First-principles data

Task: estimate the DFT (r2SCAN) result for Cu at an interstitial site complexed with N incorporated on the O sublattice in monoclinic hafnia (charge +2, on the O site with 3 Hf at 2.04 to 2.14 Å, atom: Hf with 6 O at 2.04 to 2.22 Å, 1 N at 2.16 Å and 1 Cu at 2.56 Å, 2.2 Å from the defect).
Answer: net Bader charge on Hf in the ground state 2.58 e and shift in the QTAIM atomic charge of Hf from its value in the defect-free crystal -0.08 e